{"compound": "Ti₄InSiN₂", "space_group": "P6̄m2", "method": "PET-OMat-S (machine-learned potential)", "average volume per atom [Å³/atom]": 13.5}
{"compound": "IrTeS₂", "space_group": "C2/m", "method": "HISS", "average volume per atom [Å³/atom]": 21.0}
{"compound": "Hf₂InN", "space_group": "P6₃/mmc", "system": "ε_biax = +2% in the (112̄0) plane", "method": "r2SCAN", "average volume per atom [Å³/atom]": 17.2}
{"compound": "BaAlAu₂Zn", "space_group": "I4̄m2", "method": "r2SCAN", "average volume per atom [Å³/atom]": 23.1}
{"compound": "Ta₆As₅P", "space_group": "P6̄2m", "method": "SCAN", "average volume per atom [Å³/atom]": 16.8}
{"compound": "TbAgTe₂", "space_group": "P4̄2₁m", "method": "MACE-MPA-0+D3(BJ) (machine-learned potential)", "average volume per atom [Å³/atom]": 28.2}
{"compound": "SrCa₅O₆", "space_group": "C2/m", "system": "ε_biax = -1% in the (001) plane", "method": "r2SCAN", "average volume per atom [Å³/atom]": 14.1}
{"compound": "BaPd", "space_group": "P6₃/mmc", "method": "MACE-MPA-0 (machine-learned potential)", "average volume per atom [Å³/atom]": 32.6}